At the r2SCAN level, GaMgAg₂S₄ (I4̄, no. 82) shows a resistivity times mean free path along worst axis of 44.9 ×10⁻¹⁶ Ω m² and a spin polarisation of current of -27 %.

At the r2SCAN level, Ti5TaC3 (C2/m) shows a permittivity at 633 nm (ε1) of 5.7 and a permittivity at 633 nm (ε2) of 15.

According to r2SCAN, GaCuLaGe₂ (I4̄m2, no. 119) has a resistivity times mean free path along worst axis of 18.3 ×10⁻¹⁶ Ω m².

According to r2SCAN, Pd₇Hg₃Ba₂O₁₄ (C2/m, no. 12) has a net spin moment (with spin-orbit coupling) of 0.26 μB per formula unit.

At the r2SCAN level, Ga₂PtHf₂ (P4/mbm, no. 127) shows a calculated band gap with spin-orbit coupling of 0.00 eV.

According to r2SCAN, CuNi₃ (P6₃/mmc, no. 194) has a plasma frequency of 5.66 eV, a rms Fermi velocity of 4.29 ×10⁵ m/s, a resistivity times mean free path of 8.36 ×10⁻¹⁶ Ω m², a lowest plasma frequency of 5.20 eV, a highest plasma frequency of 5.88 eV and a resistivity times mean free path along best axis of 7.63 ×10⁻¹⁶ Ω m².

At the r2SCAN+rVV10 level, C₈H₉CuN₅O₃S (P1̄, no. 2) shows an electrons per atom (filled shells, N 2p) of 3.0, a band centre from the valence band top (filled shells, N 2p) of -5.88 eV, an electrons per atom (filled shells, H 1s) of 0.6, a band centre from the valence band top (filled shells, H 1s) of -6.32 eV, an electrons per atom (filled shells, S 3p) of 4.4 and a band centre from the valence band top (filled shells, S 3p) of -2.66 eV.

According to r2SCAN+rVV10, C₁₁H₁₃N₅O₄S (P1̄, no. 2) has a mean Bader basin volume (C) of 8.7 Å³, a mean Bader basin volume (H) of 5.6 Å³, a mean Bader basin volume (O) of 15.6 Å³, a mean Bader basin volume (N) of 15.3 Å³ and a mean Bader basin volume (S) of 5.9 Å³.